Calculated properties

crystal & space group & system & theory & remark & result & measured \\
\hline
LiSi$_{2}$N$_{3}$ & Cmc2$_{1}$ & temperature: 300 & Boltzmann equation in the hybrid HSE06 & - & average κ$_{L}$ at 300 K (HSE06, BTE) 61.63 W/(m K); HSE06-BTE phonon thermal conductivity at 300 K, minimised over all directions 50.15 W/(m K); ratio of largest to smallest principal lattice thermal conductivity at 300 K from the phonon Boltzmann equation at the HSE06 level 1.37; average phonon linewidth-to-frequency ratio at 300 K from the Boltzmann transport equation with HSE06 0.39 %; coherence fraction κ$_{C}$/κ$_{L}$ at 300 K (HSE06, BTE) 0.57 % & - \\
VB2O4 & C2/c & temperature: 300 & Boltzmann equation in the hybrid HSE06 & without scattering by spins & average κ$_{L}$ at 300 K (HSE06, BTE) 40.66 W/(m K); HSE06-BTE phonon thermal conductivity at 300 K, minimised over all directions 34.10 W/(m K); ratio of largest to smallest principal lattice thermal conductivity at 300 K from the phonon Boltzmann equation at the HSE06 level 1.45 & - \\
germanium disulphide & P4$_{2}$/nmc & temperature: 300 & Boltzmann equation in the hybrid HSE06+D3 & - & average κ$_{L}$ at 300 K (HSE06, BTE) 27.09 W/(m K); HSE06-BTE phonon thermal conductivity at 300 K, minimised over all directions 1.58 W/(m K); ratio of largest to smallest principal lattice thermal conductivity at 300 K from the phonon Boltzmann equation at the HSE06 level 25.23; average phonon linewidth-to-frequency ratio at 300 K from the Boltzmann transport equation with HSE06 0.70 %; coherence fraction κ$_{C}$/κ$_{L}$ at 300 K (HSE06, BTE) 0.00 % & - \\
MgBeGe$_{2}$As$_{4}$ & I$\bar{4}$ & temperature: 300 & Boltzmann equation in the hybrid HSE06 & - & average κ$_{L}$ at 300 K (HSE06, BTE) 25.58 W/(m K); HSE06-BTE phonon thermal conductivity at 300 K, minimised over all directions 24.95 W/(m K); ratio of largest to smallest principal lattice thermal conductivity at 300 K from the phonon Boltzmann equation at the HSE06 level 1.04; average phonon linewidth-to-frequency ratio at 300 K from the Boltzmann transport equation with HSE06 0.52 %; coherence fraction κ$_{C}$/κ$_{L}$ at 300 K (HSE06, BTE) 0.21 % & - \\
Cu2InAlS4 & I-4 & temperature: 300 & Boltzmann equation in the hybrid HSE06 & - & average κ$_{L}$ at 300 K (HSE06, BTE) 6.00 W/(m K); HSE06-BTE phonon thermal conductivity at 300 K, minimised over all directions 5.98 W/(m K); ratio of largest to smallest principal lattice thermal conductivity at 300 K from the phonon Boltzmann equation at the HSE06 level 1.01; average phonon linewidth-to-frequency ratio at 300 K from the Boltzmann transport equation with HSE06 3.56 %; coherence fraction κ$_{C}$/κ$_{L}$ at 300 K (HSE06, BTE) 2.13 % & - \\
Cu$_{2}$HgIn$_{2}$S$_{5}$ & C222$_{1}$ & temperature: 300 & Boltzmann equation in the hybrid HSE06 & - & average κ$_{L}$ at 300 K (HSE06, BTE) 2.09 W/(m K); HSE06-BTE phonon thermal conductivity at 300 K, minimised over all directions 1.48 W/(m K); ratio of largest to smallest principal lattice thermal conductivity at 300 K from the phonon Boltzmann equation at the HSE06 level 1.71; mean relative phonon linewidth at 300 K (HSE06) 3.1 %; off-diagonal share of the phonon thermal conductivity at 300 K calculated with HSE06 8.35 % & - \\
spinel cobalt manganite & - & temperature: 300 & Boltzmann equation in the hybrid HSE06 & without scattering by spins & average κ$_{L}$ at 300 K (HSE06, BTE) 18.98 W/(m K); HSE06-BTE phonon thermal conductivity at 300 K, minimised over all directions 12.35 W/(m K); ratio of largest to smallest principal lattice thermal conductivity at 300 K from the phonon Boltzmann equation at the HSE06 level 1.81 & - \\
chalcopyrite silver gallium ditelluride & - & temperature: 300 & Boltzmann equation in the hybrid HSE06 & - & average κ$_{L}$ at 300 K (HSE06, BTE) 2.10 W/(m K); HSE06-BTE phonon thermal conductivity at 300 K, minimised over all directions 2.08 W/(m K); ratio of largest to smallest principal lattice thermal conductivity at 300 K from the phonon Boltzmann equation at the HSE06 level 1.02; average phonon linewidth-to-frequency ratio at 300 K from the Boltzmann transport equation with HSE06 2.59 % & thermal conductivity 1 W/(m K) (chalcopyrite, 300 K) \\